HfO2(-111) (monoclinic, fluorinated, F coverage 18.3 nm⁻²), surface F atom (bonded to Hf; 0.4 Å below the adsorbate-free surface's top heavy atom; one of 2 alike) beside intact adsorbed benzotriazole, 0.76 nm⁻² coverage by HSE06 ΔSCF on r2SCAN+rVV10 geometries (remark: its lab check passed, but had no case like this; the surface is metastable, as it has a lower form; a bond of the surface opens) → F 1s core-level binding energy (CLBE, from the surface's pre-adsorption vacuum level, aligned to one measured peak) 691.08 eV